* O vacancy near the interface of orthorhombic HfO₂(100) on amorphous SiO₂, 1.9 Å into the amorphous SiO2 from interface 1, total charge +1, reaction: Si-H-Si → Si-Si + H on a nearby anion: r2SCAN + harmonic transition-state theory (remark: one path at one site in one model; only H's modes are counted; no tunnelling; not checked against measurements) kinetic isotope effect on the forward rate, hydrogen over deuterium (at 125 °C) 2.1, kinetic isotope effect on the forward rate, hydrogen over deuterium (at 400 °C) 1.7, kinetic isotope effect on the reverse rate, hydrogen over deuterium (at 125 °C) 4.1, kinetic isotope effect on the reverse rate, hydrogen over deuterium (at 400 °C) 2.5
* a Si dangling bond (backed by two Si and one O) near the interface of SiO2 on Si(001), 1.2 Å into the Si from interface 1, total charge 0, reaction: Si-Cl + H2O → Si-OH + HCl: r2SCAN + harmonic transition-state theory (remark: one path at one site in one model; an end point may not be fully relaxed; only H's modes are counted; no tunnelling; not checked against measurements) kinetic isotope effect on the forward rate, hydrogen over deuterium (at 125 °C) 3.0, kinetic isotope effect on the forward rate, hydrogen over deuterium (at 400 °C) 2.1